DFT results

| Crystal | Case | Theory | Remark | Result |
|---|---|---|---|---|
| N in place of one Al atom in the top plane of the Al-terminated γ-TiAl(110) surface | indices of the four-atom cell, N relaxes off the site | rev-vdW-DF2 | - | N height above the topmost atoms of the clean surface -0.99 Å; N off-centering distance 0.99 Å; shortest d(N–Al) 1.97 Å; shortest d(N–Ti) 2.13 Å; net Bader charge of N -1.81 e; maximum relaxation distance of any host atom 0.39 Å |
| N-substituted Al(111) (one host atom replaced in the top layer) | relaxed N position: off-site | rev-vdW-DF2 | in this small cell a structure with slid planes lies lower | N height above the topmost atoms of the clean surface -1.67 Å; N off-centering distance 1.67 Å; shortest d(N–Al) 1.85 Å; net Bader charge of N -2.17 e; maximum relaxation distance of any host atom 0.21 Å |
| nitrogen atom adsorbed on the (110) surface of molybdenum | N coverage 10.7 atoms/nm² (6 per cell), most weakly bound adatom at its most stable site, the rest staying adsorbed | rev-vdW-DF2 | - | N height above the topmost atoms of the clean surface 0.07 Å; shortest d(N–Mo) 1.91 Å; nearest-neighbor N–N distance between this atom and the rest of the layer 2.64 Å; net Bader charge of N -1.37 e |
| N occupying a single Si vacancy 1.4 Å below the MnP-type RhSi(011) surface with Si termination | axis convention b < a < c, N relaxes away from the substitutional site | rev-vdW-DF2 | - | N height above the topmost atoms of the clean surface -0.15 Å; N off-centering distance 1.30 Å; shortest d(N–Si) 1.77 Å; shortest d(N–Rh) 1.98 Å; net Bader charge of N -1.28 e; maximum relaxation distance of any host atom 0.82 Å |
| subsurface interstitial N under the Rh(111) surface | the most weakly bound atom of an adsorbed layer of 10.6 N atoms/nm² (6 per cell), with the others left on the surface, most stable site up to 2.15 Å deep | rev-vdW-DF2 | - | N height above the topmost atoms of the clean surface -1.17 Å; shortest d(N–Rh) 1.89 Å; nearest-neighbor N–N distance between this atom and the rest of the layer 3.17 Å; net Bader charge of N -0.72 e |
| subsurface interstitial N under the Ir(111) surface | 1.7 N atoms/nm², most stable site 2.15 to 4.3 Å deep | rev-vdW-DF2 | - | N height above the topmost atoms of the clean surface -3.63 Å; shortest d(N–Ir) 1.92 Å; net Bader charge of N -0.82 e |
| N-substituted W(110) (one host atom replaced in the top layer) | relaxed N position: off-site | rev-vdW-DF2 | metastable, as the impurity lies lower away from the site | N height above the topmost atoms of the clean surface 0.20 Å; N off-centering distance 1.42 Å; shortest d(N–W) 2.04 Å; net Bader charge of N -1.32 e; maximum relaxation distance of any host atom 0.27 Å |
| nitrogen incorporated at one Al lattice site 2.8 Å beneath the RuAl(100) surface (Al-terminated) | relaxed N position: off-site | rev-vdW-DF2 | - | N height above the topmost atoms of the clean surface -4.08 Å; N off-centering distance 1.26 Å; shortest d(N–Al) 1.98 Å; shortest d(N–Ru) 2.02 Å; net Bader charge of N -1.15 e; maximum relaxation distance of any host atom 0.26 Å |